RhCr8 (space group I4/mmm, #139), (101) face, 10.8 Å film by DFT (r2SCAN) => average nearest-neighbor distance 2.312 Å, z_max − z_min of the slab's atomic positions 9.556 Å, minimum distance between any two atoms 2.065 Å
GaNb4Ge (space group P4/mcc, #124), (101) face, 10.0 Å film by DFT (r2SCAN) => average nearest-neighbor distance 2.627 Å, z_max − z_min of the slab's atomic positions 8.572 Å, minimum distance between any two atoms 2.573 Å